formula	method	remark	energy relative to the P63/m structure [meV/atom]
willemite-II silicon nitride	PBE+D3	doubtful: it includes the strain energy of another functional's geometry	88.11